Relaxed structures from a DFT study of these cases:
- a Ge dangling bond (backed by three Si) with added OH near the interface of SiO2 on relaxed Si0.75Ge0.25(001)
- a Ge dangling bond (backed by three Si) near the interface of SiO2 on relaxed Si0.75Ge0.25(001)

They can include metastable forms and reference structures, such as a clean host or a free molecule. Learned potentials proposed many of the starting structures, and made any amorphous part.

A periodic cell (Ge24H4O73Si112), relaxed in r2SCAN:
213
Lattice="10.9898 0 0 0 10.9898 0 0.0872 0.6446 30.3031" pbc="T T T"
O 10.697 5.295 0.199
O 0.03 0.385 0.311
O 3.33 10.93 0.435
Ge 6.523 1.075 0.509
O 5.045 8.945 0.535
Ge 1.704 7.245 0.63
Si 4.807 4.68 0.734
Si 6.637 6.284 0.748
Si 9.904 10.272 0.814
Si 0.989 1.593 0.883
Si 9.533 4.393 0.931
Si 5.804 8.212 1.802
Si 2.735 0.468 1.909
Si 5.74 2.89 1.931
Si 3.026 5.701 1.935
Si 8.234 0.312 2.033
Si 0.145 8.575 1.974
Si 10.841 3.002 2.229
Si 8.253 5.693 2.297
Si 7.015 9.726 3.248
Si 4.243 1.664 3.27
Si 1.49 4.366 3.283
Si 4.295 7.108 3.33
Si 1.581 9.869 3.313
Si 9.739 7.172 3.354
Si 9.582 1.549 3.523
Si 6.959 4.19 3.5
Ge 5.563 0.139 4.602
Ge 0.11 0.173 4.736
Si 2.865 2.99 4.668
Ge 0.108 5.724 4.697
Si 2.914 8.482 4.686
Si 8.369 8.489 4.73
Ge 5.572 5.654 4.762
Si 8.326 2.932 4.898
Ge 6.917 1.509 6.146
Ge 1.504 1.615 6.099
Si 4.169 4.307 6.138
Si 9.729 4.335 6.142
Ge 1.509 7.118 6.097
Ge 7.005 7.081 6.116
Si 4.226 9.821 6.097
Si 9.713 9.804 6.144
Si 2.868 0.193 7.471
Si 8.348 0.17 7.505
Si 5.541 2.93 7.491
Si 0.099 2.965 7.487
Si 2.834 5.692 7.489
Si 8.359 5.686 7.502
Si 0.088 8.45 7.499
Si 5.587 8.465 7.467
Si 9.706 1.583 8.825
Si 1.472 4.309 8.838
Si 6.971 4.284 8.817
Si 4.206 7.086 8.81
Si 9.695 7.077 8.848
Si 1.491 9.808 8.83
Si 6.968 9.798 8.836
Si 4.189 1.574 8.853
Si 8.351 2.941 10.189
Si 2.841 2.958 10.198
Ge 0.054 5.649 10.209
Ge 5.559 5.667 10.177
Si 2.855 8.438 10.197
Si 8.319 8.447 10.192
Ge 0.088 11.175 10.211
Ge 5.58 11.174 10.218
Ge 1.487 1.607 11.63
Ge 6.991 1.596 11.628
Si 4.182 4.301 11.586
Si 9.673 4.272 11.61
Ge 1.472 7.037 11.593
Ge 6.947 7.069 11.594
Si 4.204 9.786 11.591
Si 9.668 9.786 11.566
Si 8.309 5.652 12.944
Si 11.002 8.395 12.9
Si 0.067 2.966 13.013
Si 5.579 3.008 12.963
Si 2.811 5.609 12.989
Si 5.531 8.419 12.982
Si 2.885 11.17 12.955
Si 8.364 11.154 12.978
Si 1.404 9.778 14.152
Si 4.281 1.588 14.291
Si 9.687 1.589 14.34
Si 4.103 7.046 14.309
Si 9.682 6.977 14.29
Si 6.999 9.736 14.287
Si 1.458 4.268 14.431
Si 6.902 4.404 14.357
Si 8.303 3.011 15.627
Si 2.666 8.408 15.575
Si 8.355 8.363 15.649
Ge 0.095 11.128 15.646
Si 2.831 2.802 15.725
Ge 5.701 11.161 15.652
Ge 0.082 5.716 15.822
Ge 5.482 5.802 15.778
Ge 3.777 10.135 16.705
Si 2.031 0.798 16.848
Si 10.132 9.324 16.852
Si 7.122 1.571 16.995
Si 4.196 4.219 17.031
Si 0.9 7.691 16.985
Si 6.889 7.241 17.131
Ge 9.753 4.126 17.179
H 10.751 3.058 17.642
O 8.363 0.963 17.919
O 3.246 5.054 18.129
O 7.518 6.104 18.105
Si 5.461 2.623 18.228
O 6.308 8.381 18.178
H 3.968 9.742 18.157
O 9.72 9.744 18.402
O 1.869 0.636 18.515
O 1.123 7.584 18.642
O 4.361 1.497 18.711
Si 8.725 5.413 18.92
Si 8.828 10.917 19.066
O 2.218 2.936 19.346
O 0.836 5.082 19.258
Si 2.907 1.496 19.42
Si 2.334 4.511 19.353
O 9.745 6.589 19.41
O 6.089 3.214 19.597
Si 0.352 6.577 19.649
Si 6.449 9.051 19.647
O 7.459 10.304 19.672
O 9.706 0.663 20.224
O 4.998 9.573 20.182
O 8.062 4.77 20.266
Si 6.57 4.29 20.674
O 5.501 5.504 20.719
O 2.947 4.906 20.784
O 6.998 7.986 20.755
O 3.703 7.401 20.868
O 3.128 1.083 20.958
O 0.711 6.813 21.201
Si 4.067 5.902 21.336
Si 4.171 8.855 21.383
Si 10.25 11.271 21.702
O 2.865 9.666 21.852
O 9.977 9.694 21.91
O 0.841 0.489 21.956
O 6.583 3.54 22.087
Si 2.422 11.206 22.118
Si 6.733 8.004 22.357
O 5.249 8.636 22.601
Si 0.369 6.519 22.747
O 9.425 1.12 22.805
O 4.025 5.787 22.943
O 6.874 6.503 22.92
O 10.834 5.028 23.132
O 10.075 7.409 23.122
O 7.824 8.894 23.139
Si 9.436 8.867 23.177
O 2.941 0.582 23.604
Si 6.214 3.151 23.594
O 1.695 6.831 23.63
O 4.863 2.296 23.727
O 7.379 2.2 24.112
Si 8.911 1.789 24.18
Si 3.079 6.199 24.191
Si 7.021 5.847 24.393
O 9.831 3.063 24.502
O 6.116 4.507 24.474
Si 9.986 4.659 24.472
Si 3.9 1.376 24.634
O 8.555 5.404 24.578
O 9.901 9.448 24.585
O 2.824 4.893 25.088
O 3.852 7.286 25.096
O 8.928 0.752 25.411
O 2.993 2.347 25.545
O 6.481 6.934 25.473
O 4.707 11.411 25.689
O 10.828 5.107 25.775
Si 9.847 10.493 25.778
O 0.369 11.031 25.952
Si 5.078 7.435 26.143
Si 3.177 3.803 26.211
O 5.104 8.99 26.573
O 2.696 10.242 26.816
O 4.628 3.991 26.896
Si 4.316 10.362 26.873
O 9.338 9.78 27.136
Si 1.329 10.978 27.226
O 2.174 3.923 27.446
Si 10.582 5.094 27.364
O 4.836 6.543 27.467
O 9.104 5.661 27.703
O 1.47 1.44 27.864
O 10.741 3.588 27.989
Si 5.159 5.042 28.01
O 0.675 6.125 28.025
O 6.739 4.739 28.12
Si 1.225 2.969 28.314
O 0.655 10.001 28.362
O 4.592 10.761 28.442
Si 10.067 9.536 28.552
Si 7.978 5.462 28.848
O 10.136 7.997 28.983
H 2.086 9.511 29.193
Si 0.328 6.952 29.371
O 4.48 4.924 29.472
O 7.421 6.852 29.517
O 9.335 10.368 29.705
H 7.523 2.423 29.77
O 2.835 9.215 29.763
O 1.6 3.07 29.87
Si 4.1 10.377 29.941
O 8.636 4.54 30.015

A periodic cell (Ge24H4O73Si112, charge -2), relaxed in r2SCAN:
213
Lattice="10.9898 0 0 0 10.9898 0 0.0872 0.6446 30.3031" pbc="T T T"
O 10.649 5.142 0.115
O 3.358 10.69 0.289
O 10.97 0.333 0.356
Ge 6.54 1.155 0.544
O 5.487 9.268 0.516
Ge 1.806 7.418 0.67
Si 1.01 1.505 0.845
Si 4.696 4.725 0.768
Si 6.559 6.295 0.781
Si 9.494 4.332 0.906
Si 9.871 10.203 0.855
Si 2.782 0.296 1.738
Si 5.806 8.273 1.782
Si 5.68 2.928 1.939
Si 2.837 5.688 1.93
Si 0.091 8.462 1.971
Si 8.193 0.268 2.061
Si 10.843 2.931 2.204
Si 8.221 5.659 2.287
Si 4.199 1.577 3.19
Si 4.212 7.097 3.246
Si 1.529 9.815 3.247
Si 1.465 4.286 3.299
Si 7.005 9.684 3.311
Si 9.678 7.142 3.373
Si 9.559 1.52 3.515
Si 6.915 4.191 3.509
Ge 5.523 0.111 4.593
Si 2.827 2.897 4.641
Si 2.867 8.457 4.646
Ge 0.096 0.135 4.708
Ge 0.067 5.671 4.681
Ge 5.515 5.678 4.722
Si 8.341 8.438 4.779
Si 8.292 2.912 4.882
Ge 6.883 1.486 6.131
Ge 1.473 1.565 6.104
Si 4.136 4.27 6.085
Si 9.692 4.309 6.139
Ge 1.472 7.086 6.069
Ge 6.945 7.052 6.135
Si 4.176 9.787 6.08
Si 9.7 9.779 6.142
Si 0.069 2.935 7.478
Si 5.51 2.917 7.47
Si 2.804 5.656 7.456
Si 8.32 5.658 7.501
Si 0.068 8.418 7.494
Si 5.536 8.449 7.47
Si 2.837 11.142 7.475
Si 8.319 11.136 7.493
Si 4.16 1.555 8.836
Si 9.674 1.561 8.82
Si 1.444 4.287 8.822
Si 6.938 4.259 8.815
Si 4.163 7.057 8.799
Si 9.662 7.055 8.84
Si 1.466 9.772 8.836
Si 6.933 9.78 8.827
Si 2.816 2.941 10.186
Si 8.325 2.923 10.189
Ge 0.029 5.632 10.199
Ge 5.528 5.651 10.17
Si 2.829 8.41 10.203
Si 8.289 8.431 10.184
Ge 0.061 11.154 10.205
Ge 5.554 11.164 10.21
Ge 1.463 1.592 11.623
Ge 6.963 1.582 11.627
Si 4.155 4.285 11.58
Si 9.65 4.26 11.609
Ge 1.442 7.018 11.595
Ge 6.918 7.056 11.591
Si 4.181 9.772 11.589
Si 9.638 9.772 11.561
Si 8.288 5.644 12.945
Si 10.977 8.386 12.896
Si 0.05 2.956 13.013
Si 5.555 2.998 12.961
Si 2.789 5.596 12.987
Si 5.511 8.414 12.985
Si 8.341 11.145 12.975
Si 2.864 11.161 12.957
Si 1.378 9.768 14.15
Si 4.261 1.586 14.298
Si 9.666 1.58 14.335
Si 4.079 7.039 14.306
Si 9.66 6.978 14.291
Si 6.978 9.737 14.292
Si 1.443 4.262 14.434
Si 6.879 4.393 14.357
Si 8.286 3.001 15.627
Si 2.644 8.403 15.574
Ge 0.077 11.126 15.646
Si 2.823 2.811 15.74
Si 8.347 8.375 15.652
Ge 5.688 11.165 15.666
Ge 0.068 5.721 15.817
Ge 5.464 5.802 15.775
Ge 3.753 10.136 16.699
Si 2.013 0.804 16.842
Si 10.119 9.335 16.874
Si 7.115 1.575 17.018
Si 0.881 7.693 16.993
Si 4.193 4.23 17.055
Si 6.872 7.254 17.111
Ge 9.735 4.134 17.166
H 10.729 3.07 17.649
O 8.343 0.97 17.961
O 7.507 6.132 18.099
O 6.276 8.4 18.145
O 3.252 5.063 18.165
H 3.928 9.744 18.154
Si 5.459 2.632 18.253
O 9.726 9.769 18.428
O 1.85 0.646 18.511
O 1.112 7.578 18.649
O 4.345 1.494 18.669
Si 8.71 5.423 18.901
Si 8.816 10.924 19.106
O 0.835 5.079 19.276
Si 2.905 1.493 19.406
O 2.222 2.938 19.357
Si 2.334 4.514 19.383
O 9.738 6.585 19.409
Si 6.417 9.04 19.628
O 6.05 3.173 19.663
Si 0.344 6.574 19.663
O 7.452 10.274 19.688
O 8.043 4.761 20.228
O 4.969 9.573 20.16
O 9.667 0.685 20.275
Si 6.585 4.255 20.717
O 6.93 7.933 20.706
O 2.933 4.899 20.823
O 5.488 5.44 20.808
O 3.705 7.382 20.844
O 3.166 1.068 20.929
O 0.702 6.818 21.21
Si 4.052 5.896 21.383
Si 4.144 8.848 21.365
O 2.844 9.67 21.833
Si 10.267 11.335 21.75
O 0.87 0.554 21.921
O 10.021 9.76 21.974
O 6.757 3.511 22.12
Si 2.443 11.226 22.108
Si 6.704 7.992 22.319
O 5.223 8.625 22.575
Si 0.356 6.572 22.77
O 9.492 1.203 22.871
O 6.883 6.514 22.918
O 3.986 5.85 22.985
O 7.788 8.945 23.011
O 10.037 7.447 23.08
O 10.844 5.089 23.195
Si 9.389 8.9 23.175
O 2.985 0.624 23.569
O 4.939 2.305 23.631
Si 6.306 3.14 23.621
O 1.676 6.935 23.636
O 7.45 2.204 24.226
Si 3.046 6.293 24.237
Si 9.004 1.836 24.286
Si 7.011 5.88 24.411
O 6.141 4.515 24.46
Si 3.967 1.427 24.587
O 9.875 3.149 24.584
Si 10 4.749 24.554
O 8.551 5.464 24.606
O 9.713 9.418 24.629
O 2.759 4.987 25.117
O 3.829 7.386 25.116
O 6.441 6.982 25.447
O 9.137 0.806 25.506
O 3.064 2.436 25.455
O 4.822 11.49 25.596
O 10.817 5.258 25.838
Si 9.912 10.429 25.839
O 0.504 10.724 25.907
Si 3.154 3.861 26.203
Si 5.071 7.551 26.159
O 5.179 9.114 26.506
O 4.589 4.105 26.888
O 2.857 10.531 26.895
Si 4.481 10.533 26.895
O 9.371 9.745 27.19
Si 1.361 10.936 27.267
O 2.125 3.885 27.412
Si 10.585 5.247 27.446
O 4.832 6.644 27.467
O 1.168 1.476 27.701
O 9.085 5.781 27.749
O 10.683 3.715 28.012
Si 5.137 5.141 28.012
O 6.718 4.822 28.072
O 0.71 6.229 28.095
Si 1.117 2.973 28.265
O 5.03 11.144 28.313
O 0.685 9.998 28.402
Si 10.122 9.518 28.615
Si 7.938 5.523 28.862
O 3.858 9.144 28.998
O 10.163 8.001 29.114
O 4.464 4.991 29.469
Si 0.395 6.98 29.538
O 7.342 6.883 29.552
H 3.192 8.672 29.556
Si 4.505 10.444 29.731
O 9.317 10.361 29.721
H 7.598 2.43 29.817
O 1.56 2.975 29.806
O 8.523 4.545 30.019

A periodic cell (Ge24H4O73Si112, charge -1, net moment 1 μB), relaxed in r2SCAN:
213
Lattice="10.9898 0 0 0 10.9898 0 0.0872 0.6446 30.3031" pbc="T T T"
O 10.672 5.186 0.124
O 10.987 0.362 0.329
O 3.303 10.672 0.371
Ge 6.497 1.117 0.544
O 5.39 9.118 0.456
Ge 1.71 7.31 0.725
Si 4.743 4.702 0.755
Si 6.601 6.27 0.778
Si 9.875 10.244 0.826
Si 1.013 1.531 0.873
Si 9.524 4.341 0.914
Si 2.756 0.326 1.813
Si 5.819 8.24 1.781
Si 5.689 2.911 1.949
Si 8.199 0.291 2.043
Si 2.923 5.679 1.953
Si 0.075 8.523 2
Si 10.851 2.95 2.222
Si 8.247 5.653 2.294
Si 4.204 1.597 3.222
Si 1.472 4.314 3.307
Si 4.243 7.116 3.279
Si 7.006 9.701 3.283
Si 1.53 9.836 3.296
Si 9.684 7.149 3.384
Si 9.558 1.532 3.519
Si 6.927 4.188 3.511
Ge 5.534 0.118 4.599
Ge 0.085 0.154 4.733
Si 2.835 2.923 4.66
Ge 0.078 5.693 4.697
Ge 5.535 5.675 4.738
Si 2.875 8.464 4.672
Si 8.336 8.458 4.771
Si 8.297 2.918 4.894
Ge 6.889 1.492 6.141
Ge 1.474 1.584 6.113
Si 4.145 4.284 6.104
Si 9.699 4.318 6.146
Ge 1.48 7.096 6.09
Ge 6.956 7.065 6.139
Si 4.189 9.8 6.091
Si 9.694 9.787 6.152
Si 2.841 0.168 7.479
Si 0.072 2.947 7.489
Si 5.517 2.923 7.48
Si 2.811 5.666 7.473
Si 8.328 5.669 7.507
Si 0.069 8.43 7.502
Si 5.544 8.456 7.478
Si 8.321 11.144 7.505
Si 4.164 1.565 8.846
Si 9.678 1.569 8.828
Si 1.448 4.296 8.834
Si 6.943 4.269 8.82
Si 4.17 7.067 8.81
Si 9.667 7.064 8.849
Si 1.468 9.786 8.839
Si 6.937 9.787 8.838
Si 2.819 2.948 10.196
Si 8.327 2.93 10.195
Ge 0.032 5.64 10.208
Ge 5.533 5.657 10.178
Si 2.83 8.421 10.206
Si 8.293 8.438 10.192
Ge 0.064 11.163 10.212
Ge 5.555 11.17 10.218
Ge 1.465 1.599 11.629
Ge 6.966 1.589 11.632
Si 4.159 4.292 11.587
Si 9.652 4.265 11.614
Ge 1.446 7.026 11.6
Ge 6.922 7.062 11.596
Si 4.182 9.778 11.594
Si 9.642 9.778 11.568
Si 8.29 5.649 12.948
Si 10.979 8.39 12.903
Si 0.05 2.961 13.017
Si 5.557 3.004 12.967
Si 2.792 5.602 12.992
Si 5.512 8.417 12.988
Si 8.342 11.15 12.98
Si 2.864 11.166 12.959
Si 1.381 9.774 14.154
Si 4.261 1.588 14.298
Si 9.666 1.586 14.34
Si 4.082 7.043 14.313
Si 9.66 6.979 14.296
Si 6.979 9.738 14.294
Si 1.442 4.266 14.436
Si 6.881 4.402 14.361
Si 8.286 3.01 15.63
Si 2.647 8.408 15.578
Ge 0.077 11.129 15.648
Si 2.82 2.81 15.737
Si 8.342 8.372 15.656
Ge 5.684 11.165 15.662
Ge 0.068 5.721 15.822
Ge 5.466 5.805 15.783
Ge 3.756 10.137 16.706
Si 2.013 0.804 16.845
Si 10.118 9.332 16.867
Si 7.109 1.577 17.006
Si 4.189 4.227 17.049
Si 0.883 7.695 16.991
Si 6.873 7.252 17.13
Ge 9.738 4.133 17.174
H 10.734 3.067 17.648
O 8.347 0.969 17.933
O 7.509 6.123 18.11
Si 5.453 2.629 18.247
O 3.246 5.063 18.155
O 6.287 8.393 18.175
H 3.938 9.745 18.161
O 9.716 9.76 18.419
O 1.847 0.648 18.513
O 1.113 7.585 18.648
O 4.345 1.497 18.695
Si 8.716 5.421 18.913
Si 8.815 10.928 19.083
O 0.834 5.085 19.276
Si 2.896 1.497 19.413
O 2.215 2.942 19.358
Si 2.332 4.518 19.376
O 9.739 6.59 19.417
O 6.063 3.19 19.64
Si 6.43 9.054 19.647
Si 0.346 6.581 19.661
O 7.447 10.302 19.682
O 9.679 0.69 20.243
O 8.054 4.763 20.247
O 4.981 9.58 20.183
Si 6.581 4.269 20.701
O 6.97 7.977 20.746
O 2.94 4.906 20.811
O 5.497 5.467 20.776
O 3.13 1.073 20.943
O 3.711 7.394 20.865
O 0.711 6.824 21.209
Si 4.062 5.9 21.368
Si 4.158 8.855 21.386
Si 10.241 11.3 21.719
O 0.839 0.505 21.942
O 2.852 9.667 21.856
O 9.964 9.723 21.91
O 6.691 3.52 22.11
Si 2.418 11.214 22.113
Si 6.719 8.005 22.352
O 5.236 8.637 22.601
O 9.441 1.151 22.838
Si 0.367 6.554 22.762
O 6.877 6.51 22.921
O 4.006 5.823 22.974
O 10.056 7.433 23.1
O 7.803 8.916 23.111
O 10.848 5.066 23.169
Si 9.413 8.889 23.17
O 2.945 0.621 23.583
Si 6.265 3.144 23.611
O 1.688 6.897 23.639
O 4.893 2.314 23.669
Si 8.953 1.81 24.234
O 7.404 2.186 24.186
Si 3.064 6.258 24.223
Si 7.021 5.866 24.403
O 9.845 3.11 24.523
O 6.138 4.511 24.47
Si 9.997 4.707 24.513
Si 3.922 1.42 24.597
O 8.56 5.445 24.594
O 9.858 9.462 24.578
O 2.791 4.955 25.115
O 3.846 7.348 25.113
O 9.052 0.788 25.469
O 3.028 2.403 25.504
O 6.467 6.962 25.46
O 4.753 11.454 25.618
O 10.825 5.17 25.812
Si 9.912 10.47 25.804
O 0.474 10.893 25.934
Si 3.171 3.844 26.215
Si 5.084 7.496 26.155
O 5.156 9.056 26.554
O 4.62 4.055 26.888
O 2.806 10.342 26.919
Si 4.431 10.467 26.876
O 9.384 9.752 27.147
Si 1.363 10.958 27.272
O 2.168 3.919 27.448
Si 10.595 5.174 27.412
O 4.843 6.598 27.47
O 9.105 5.715 27.74
O 1.362 1.468 27.806
O 10.733 3.659 28.018
Si 5.157 5.094 28.014
O 0.703 6.198 28.048
O 6.736 4.778 28.093
Si 1.195 2.983 28.311
O 0.685 9.988 28.387
O 4.855 10.991 28.364
Si 10.108 9.525 28.58
H 2.749 9.122 28.76
Si 7.964 5.481 28.865
O 10.152 8.001 29.059
O 3.512 8.998 29.332
O 4.477 4.955 29.471
O 7.384 6.853 29.546
Si 0.367 6.969 29.454
O 9.33 10.373 29.697
H 7.508 2.417 29.786
Si 4.341 10.348 29.799
O 1.6 3.028 29.861
O 8.573 4.52 30.024

A periodic cell (Ge24H4O73Si112, charge -1, net moment 1 μB), relaxed in r2SCAN:
213
Lattice="10.9898 0 0 0 10.9898 0 0.0872 0.6446 30.3031" pbc="T T T"
O 10.605 5.227 0.116
O 10.938 0.36 0.322
O 3.577 0.009 0.399
O 5.492 9.222 0.449
Ge 6.644 1.257 0.558
Ge 1.677 7.223 0.596
Si 4.694 4.716 0.732
Si 6.561 6.285 0.742
Si 9.871 10.199 0.817
Si 0.973 1.532 0.853
Si 9.487 4.36 0.917
Si 5.794 8.264 1.746
Si 2.773 0.409 1.811
Si 2.885 5.672 1.945
Si 5.607 2.928 1.963
Si 0.103 8.504 1.961
Si 8.209 0.219 2.076
Si 10.828 2.966 2.206
Si 8.205 5.679 2.277
Si 4.212 7.139 3.239
Si 1.563 9.838 3.241
Si 4.161 1.623 3.289
Si 1.444 4.328 3.309
Si 6.959 9.673 3.312
Si 9.685 7.159 3.357
Si 9.532 1.557 3.51
Si 6.933 4.176 3.496
Ge 5.509 0.121 4.625
Ge 0.073 0.139 4.679
Si 2.807 2.969 4.684
Ge 0.051 5.703 4.699
Ge 5.497 5.667 4.693
Si 2.862 8.47 4.655
Si 8.345 8.46 4.759
Si 8.278 2.918 4.903
Ge 1.443 1.584 6.092
Si 4.128 4.307 6.118
Ge 1.467 7.111 6.087
Ge 6.944 7.055 6.104
Si 4.16 9.793 6.097
Si 9.688 9.792 6.143
Ge 6.874 1.5 6.158
Si 9.678 4.321 6.151
Si 2.812 0.168 7.467
Si 0.049 2.947 7.481
Si 5.494 2.935 7.483
Si 2.793 5.679 7.476
Si 8.305 5.668 7.498
Si 0.048 8.438 7.497
Si 5.53 8.446 7.457
Si 8.317 11.143 7.5
Si 4.136 1.571 8.837
Si 9.659 1.575 8.828
Si 1.437 4.292 8.824
Si 6.93 4.271 8.822
Si 4.153 7.08 8.807
Si 9.643 7.072 8.838
Si 1.452 9.786 8.837
Si 6.929 9.778 8.82
Si 8.31 2.933 10.188
Si 2.8 2.953 10.187
Ge 10.998 5.635 10.191
Ge 5.51 5.657 10.171
Si 2.816 8.428 10.199
Si 8.278 8.438 10.18
Ge 0.043 11.161 10.206
Ge 5.532 11.161 10.195
Ge 1.45 1.602 11.623
Ge 6.944 1.587 11.62
Si 4.138 4.292 11.585
Si 9.633 4.264 11.61
Ge 1.429 7.026 11.589
Ge 6.908 7.064 11.589
Si 4.165 9.778 11.591
Si 9.62 9.777 11.562
Si 8.27 5.645 12.937
Si 10.957 8.39 12.888
Si 2.851 11.17 12.949
Si 5.537 3.005 12.957
Si 11.023 2.962 13.008
Si 2.775 5.6 12.985
Si 5.493 8.415 12.979
Si 8.321 11.146 12.97
Si 1.366 9.774 14.136
Si 4.242 1.594 14.297
Si 9.647 1.587 14.33
Si 4.069 7.041 14.308
Si 9.641 6.977 14.282
Si 6.959 9.734 14.289
Si 1.431 4.263 14.431
Si 6.864 4.4 14.357
Si 8.271 3.01 15.628
Si 2.632 8.412 15.562
Si 8.325 8.366 15.65
Ge 0.065 11.131 15.632
Si 2.813 2.819 15.749
Ge 5.664 11.164 15.657
Ge 0.05 5.718 15.807
Ge 5.452 5.805 15.792
Ge 3.734 10.139 16.706
Si 1.995 0.812 16.845
Si 10.107 9.332 16.846
Si 7.093 1.573 17.003
Si 0.867 7.692 16.966
Si 4.186 4.231 17.082
Si 6.873 7.244 17.142
Ge 9.727 4.137 17.174
H 10.73 3.077 17.648
O 8.334 0.959 17.926
O 7.504 6.123 18.139
O 3.257 5.059 18.209
O 6.295 8.392 18.19
H 3.919 9.738 18.159
Si 5.453 2.62 18.271
O 9.712 9.753 18.404
O 1.825 0.668 18.516
O 1.095 7.589 18.624
O 4.326 1.498 18.702
Si 8.714 5.41 18.932
Si 8.821 10.924 19.07
O 0.844 5.103 19.335
Si 2.88 1.5 19.423
O 2.209 2.949 19.416
Si 2.338 4.525 19.431
O 9.734 6.578 19.455
O 6.073 3.129 19.687
Si 0.346 6.607 19.667
Si 6.44 9.056 19.658
O 7.465 10.297 19.7
O 9.705 0.696 20.215
O 4.99 9.586 20.191
O 8.06 4.729 20.264
Si 6.606 4.203 20.746
O 5.516 5.393 20.848
O 6.966 7.98 20.77
O 3.12 1.053 20.948
O 2.942 4.914 20.872
O 3.776 7.376 20.889
O 0.736 6.934 21.198
Si 4.093 5.882 21.416
Si 4.175 8.856 21.395
Si 10.246 11.288 21.691
O 2.851 9.646 21.857
O 9.939 9.713 21.858
O 0.838 0.477 21.975
Si 2.424 11.193 22.123
O 6.756 3.449 22.16
Si 6.716 8.021 22.374
O 5.245 8.68 22.625
O 9.422 1.115 22.814
Si 0.425 6.647 22.752
O 4.035 5.845 23.027
O 6.833 6.526 22.951
O 10.916 5.152 23.127
O 7.814 8.908 23.142
O 10.109 7.491 23.152
Si 9.423 8.927 23.161
O 2.975 0.595 23.59
O 1.741 6.987 23.64
Si 6.338 3.086 23.672
O 4.981 2.231 23.751
Si 9.048 1.829 24.212
O 7.479 2.143 24.289
O 9.89 3.177 24.331
Si 3.091 6.324 24.254
Si 10.02 4.764 24.426
Si 7.023 5.868 24.417
O 6.193 4.477 24.499
O 8.582 5.492 24.547
O 9.873 9.582 24.532
Si 3.922 1.39 24.635
O 2.769 5.032 25.153
O 3.879 7.407 25.159
O 3.006 2.443 25.439
O 9.384 0.931 25.505
O 6.476 6.943 25.509
O 4.646 11.427 25.739
O 10.808 5.147 25.775
Si 10.067 10.503 25.803
O 0.676 10.656 26.002
Si 3.135 3.862 26.191
Si 5.111 7.519 26.215
O 5.211 9.061 26.699
O 4.581 4.05 26.883
O 9.415 9.833 27.123
Si 4.505 10.48 27.065
O 2.915 10.281 27.338
O 2.124 3.884 27.421
Si 10.54 5.114 27.361
Si 1.425 10.867 27.417
O 4.841 6.59 27.508
O 9.048 5.643 27.708
O 1.317 1.427 27.785
O 10.681 3.6 27.965
Si 5.118 5.072 28.017
O 0.637 6.137 28.007
O 6.687 4.712 28.131
Si 1.149 2.945 28.275
O 5.094 11.111 28.446
O 0.64 9.985 28.529
Si 10.056 9.527 28.577
Si 7.928 5.439 28.858
O 10.069 7.974 28.961
Si 0.283 6.948 29.371
O 4.418 4.919 29.466
O 7.362 6.824 29.519
H 2.689 9.408 29.477
H 7.479 2.425 29.648
O 9.258 10.336 29.713
O 1.542 3.016 29.828
O 8.542 4.491 30.033
Si 5.135 11.271 30.096
O 3.056 8.899 30.207
